[r²SCAN+rVV10] Cs2Pd in Pnma, NM calculation: formation energy = 0.04 eV/atom
[r²SCAN+rVV10] CaUO3 in Pnma: largest local moment = 1.64 Bohr magnetons, magnetic polarization J = 0.32 T, E(lowest non-FM order) − E(FM) = 3 meV per magnetic atom
[r²SCAN+rVV10] BaAu2SnSe4 in I222: shear modulus = 11 GPa, Young's modulus E = 30 GPa
[DFT-r2SCAN] K2TiF6 in Fm-3m: mass density = 2.84 g/cc, energy above the convex hull of competing phases = 30 meV per atom, cohesive energy Ec = 4.80 eV/atom [expt.: K2TiF6 (trigonal, P-3m1): density = 3.012 g/cm³]